crystal	symmetry	method	net magnetization [Bohr magnetons per atom]
Ba3Ag2AuBi3	P-62m	r2SCAN meta-GGA	0.00
Fe4BeP	P-3m1	r2SCAN meta-GGA	1.37